compound	space group	case	functional	smallest-magnitude principal value of the ¹³C hyperfine tensor [MHz]	middle principal component of the carbon-13 HFC tensor (ordered by magnitude) [MHz]	¹³C hyperfine tensor eigenvalue with the largest absolute value [MHz]	core polarisation term of the ¹³C isotropic HFCC [MHz]
4H-silicon carbide	P63mc	Cl–Be defect pair (ClC–BeSi), 4H polytype, charge 0, spin 1/2, on the hexagonal site of C and the quasi-cubic site of Si, about C1 symmetry, nucleus: C with 4 Si at 1.83 to 1.90 Å, 1.83 Å from the atom with the most spin, the lower in isotropic coupling's size of 2 such	HSE06 hybrid DFT	20.4	20.6	27.5	-0.75
C	Fd-3m	Mg on C's site next to a vacancy of C, charge -2, spin 1, about D3d symmetry, nucleus: C with 4 C at 1.53 to 1.55 Å, 2.42 Å from the atom with the most spin, mean of 12 alike	HSE06 hybrid DFT	4.29	4.34	7.81	-1.07